Computed values

When a Zn atom (bonded to 4 O; 3.81 Å from the defect) at an O vacancy (charge 0; the missing O was bonded to 2 In and 2 Zn; nearest metals In at 1.4 Å, Zn at 1.8 Å, In at 2.4 Å, Zn at 2.8 Å and In at 3.8 Å) in amorphous InGaZnO4 is calculated with r2SCAN (remark: not checked against measurements; a learned potential made the glass; with the core hole its sign may differ), the initial-state chemical shift of the Zn 1s binding energy from its mean in the defect-free film is -0.06 eV and the initial-state ΔBE(Zn 1s) vs. the same atom without the defect is 0.30 eV.